Simulation summary

Calculations on a nanosheet of B2S2O9 [#5] (3 layers) with SOGGA yield a computed minimum direct band gap of 7.353 eV.
With PBEsol, we obtain for Li(Ni) (next to 6 Fe, 2 Mn, 3 Ni and 1 Pt) in MnFe2PtNi2 [#6] (8.33% Li) (remark: doubtful: the k-mesh, or the interpolation on it, may be too coarse) a total spin moment per cell of 59.81 μB.